{"formula": "amorphous InGaZnO4 (cooled at 3 K/ps)", "case": "O atom (of a hydroxyl; neighbours Ga at 1.97 Å (which has 5 O), In at 2.14 Å (5 O); H at 0.987 Å; 0.99 Å from the defect) at an O vacancy holding two H (charge +2; as one H on metal and a hydroxyl; the missing O was bonded to 3 In and 1 Zn; nearest metals In at 2.1 Å, In at 2.1 Å, In at 2.6 Å, Zn at 2.7 Å and Ga at 3.2 Å)", "xc": "DFT-r2SCAN", "remark": "such values missed their lab check; a learned potential made the glass", "nuclear quadrupole coupling constant C_Q of ¹⁷O [MHz]": -5.44, "electric-field-gradient (EFG) asymmetry η": 0.66}